Calculated properties

r2SCAN+rVV10 gives the TaN/o-Hf₀.₅Zr₀.₅O₂/TaN stack in short circuit ((001)-oriented Pca2_1 film, Ta-terminated (111) electrodes) (8 cation planes thick, ordered alloy, rock-salt TaN strained to fit the film, abrupt single-domain model, polarization counted from cubic fluorite, with 1/2 O removed and 1/2 F added for each outermost cation at its top interface, polarized toward the top interface, at the interface that the polarization points toward) (remark: not checked against measurements; an electrode reconstructed) a surface density of contacts between the film's O and the electrode's Ta of 3.8 per nm², a minimum d(O–Ta) across the interface (film O, electrode Ta) of 2.05 Å, a mean contact distance between the film's oxygen and the electrode's tantalum atoms of 2.07 Å, a surface density of contacts between the film's F and the electrode's Ta of 3.8 per nm², a minimum d(F–Ta) across the interface (film F, electrode Ta) of 2.22 Å and a mean contact distance between the film's fluorine and the electrode's tantalum atoms of 2.26 Å.